Simulation summary

[a mean-field microkinetic model on optB88-vdW//rev-vdW-DF2 (worse than guessing on published processes)] CoSi2 thermal ALD (Co(iPrNC(Me)NiPr)2 pulse, then SiH3N(CH3)2 pulse) on the Co/Si-terminated (110) face of CoSi2, doses: 10 Pa for 2 s then 100 Pa for 10 s, with 5 s purges, iPr-amd: N,N'-diisopropylacetamidinate (remark: this model missed its lab check; the precursor already loosens a ligand as it lands; the model has no sink for the precursor's carbon, so any that stays limits growth; no growth of CoSi2, with solid C favoured; that may be false, as this functional puts deposition too far uphill): net GPC (Co, 400 °C) = 0.00 atoms/nm², net GPC (Si, 400 °C) = 0.00 atoms/nm²